First-principles data

* Mo(110), with half a layer of O in threefold hollows (2×1), surface Mo atom (bonded to O and 10 Mo, and to O of the adsorbate; 1.1 Å below the adsorbate-free surface's top heavy atom) beside reacted AlMe2(OiPr) (split into C4H10AlO (on Mo and O) and CH3 (on Mo)), coverage 0.89 per nm²: r2SCAN+rVV10 (remark: other products may be lower) d_Mo-O 2.37 Å, shortest Mo–Mo bond length 2.54 Å, Mo-Mo bond length (max) 3.26 Å, d(Mo–O_ads) 2.27 Å